DFT results

Calculations on an O atom (bonded to 2 Ga and 1 Zn at 1.82 to 1.91 Å) in non-crystalline InGaZnO₄ (pristine structure from quench run 8) with HSE06 on r2SCAN geometries (remark: such values missed their lab check; a learned potential made the glass) yield a nuclear quadrupole coupling constant C_Q of ¹⁷O of 5.26 MHz.